Simulation summary

Q: What does HSE06 with spin–orbit coupling give for free holes in Ba2YInO5 (Cmc21) (remark: The holes are so heavy that they may hop rather than move in bands, which the calculation assumes)?
A: The thermopower at 300 K for a doping level of 1e+18 cm⁻³ is 682 μV/K, the thermopower at 300 K for a doping level of 1e+19 cm⁻³ is 484 μV/K, the thermopower at 300 K for a doping level of 1e+20 cm⁻³ is 293 μV/K and the thermopower at 300 K for a doping level of 1e+21 cm⁻³ is 142 μV/K.

Q: What does HSE06 with spin–orbit coupling give for holes in Ga2TeSe2 (I41md)?
A: The thermopower at 300 K for a doping level of 1e+18 cm⁻³ is 415 μV/K, the thermopower at 300 K for a doping level of 1e+19 cm⁻³ is 227 μV/K, the thermopower at 300 K for a doping level of 1e+20 cm⁻³ is 96 μV/K and the thermopower at 300 K for a doping level of 1e+21 cm⁻³ is 57 μV/K.

Task: estimate the r2SCAN with spin–orbit coupling result for free holes in AgNO3 phase II.
Answer: thermopower at 300 K for a doping level of 1e+18 cm⁻³ 617 μV/K, thermopower at 300 K for a doping level of 1e+19 cm⁻³ 419 μV/K, thermopower at 300 K for a doping level of 1e+20 cm⁻³ 227 μV/K and thermopower at 300 K for a doping level of 1e+21 cm⁻³ 65 μV/K

Q: What does r2SCAN with spin–orbit coupling give for n-type carriers in MoSeS (P-3m1) (remark: The undoped crystal's own electrons and holes change the coefficient by 10 μV/K or more up to 10¹⁹ per cm³ at 900 K, and the second set's often at heavier doping and lower temperature too. Those values hang on the gap, and on giving electrons and holes the same relaxation time. r2SCAN usually makes a gap too narrow. HSE06 gives these bands a gap of 1.26 eV)?
A: The thermopower at 300 K for a doping level of 1e+18 cm⁻³ is -597 μV/K, the thermopower at 300 K for a doping level of 1e+19 cm⁻³ is -400 μV/K, the thermopower at 300 K for a doping level of 1e+20 cm⁻³ is -212 μV/K and the thermopower at 300 K for a doping level of 1e+21 cm⁻³ is -85 μV/K.

Q: What does r2SCAN with spin–orbit coupling give for holes in Sr2LaBiO6 (R-3)?
A: The thermopower at 300 K for a doping level of 1e+18 cm⁻³ is 736 μV/K, the thermopower at 300 K for a doping level of 1e+19 cm⁻³ is 538 μV/K, the thermopower at 300 K for a doping level of 1e+20 cm⁻³ is 345 μV/K and the thermopower at 300 K for a doping level of 1e+21 cm⁻³ is 176 μV/K.

Q: What does r2SCAN with spin–orbit coupling give for n-type carriers in CsAgCl3 (I4/mmm) (remark: The undoped crystal's own electrons and holes change the coefficient by 10 μV/K or more up to 10²¹ per cm³ at 300 K, up to 10²¹ at 600 K and up to 10²¹ at 900 K, and the second set's often at heavier doping and lower temperature too. Those values hang on the overlap, and on giving electrons and holes the same relaxation time. r2SCAN can close a real gap. HSE06 gives these bands no gap)?
A: The thermopower at 300 K for a doping level of 1e+18 cm⁻³ is -9 μV/K, the thermopower at 300 K for a doping level of 1e+19 cm⁻³ is -9 μV/K, the thermopower at 300 K for a doping level of 1e+20 cm⁻³ is -9 μV/K and the thermopower at 300 K for a doping level of 1e+21 cm⁻³ is -12 μV/K.

Q: What does r2SCAN with spin–orbit coupling give for n-type carriers in CaAl2Sb2O7 (R32)?
A: The thermopower at 300 K for a doping level of 1e+18 cm⁻³ is -611 μV/K, the thermopower at 300 K for a doping level of 1e+19 cm⁻³ is -413 μV/K, the thermopower at 300 K for a doping level of 1e+20 cm⁻³ is -215 μV/K and the thermopower at 300 K for a doping level of 1e+21 cm⁻³ is -46 μV/K.

Q: What does r2SCAN with spin–orbit coupling give for n-type carriers in YPt2B (P6222) (remark: The undoped crystal's own electrons and holes change the coefficient by 10 μV/K or more up to 10²⁰ per cm³ at 300 K, up to 10²¹ at 600 K and up to 10²¹ at 900 K, and the second set's often at heavier doping and lower temperature too. Those values hang on the overlap, and on giving electrons and holes the same relaxation time. r2SCAN can close a real gap. HSE06 gives these bands no gap)?
A: The thermopower at 300 K for a doping level of 1e+18 cm⁻³ is -9 μV/K, the thermopower at 300 K for a doping level of 1e+19 cm⁻³ is -9 μV/K, the thermopower at 300 K for a doping level of 1e+20 cm⁻³ is -11 μV/K and the thermopower at 300 K for a doping level of 1e+21 cm⁻³ is -27 μV/K.